Computed values

With PET-OMat-S (machine-learned potential), we obtain for SrNi2Ga5 (No. 71) (remark: without LO-TO splitting) a highest-frequency Γ mode without LO–TO splitting of 308 1/cm.

Calculations on CoWF6 (No. 148) with CHGNet 0.3.0 (machine-learned potential) (remark: without LO-TO splitting) yield a highest-frequency Γ mode without LO–TO splitting of 729 1/cm.

Calculations on plutonium (No. 70) with MACE-MPA-0 (machine-learned potential) (remark: without LO-TO splitting) yield a highest-frequency Γ mode without LO–TO splitting of 160 1/cm.

Calculations on Hf2RePt (No. 123) with PET-OMAD-S (machine-learned potential) (remark: without LO-TO splitting) yield a highest-frequency Γ mode without LO–TO splitting of 196 1/cm.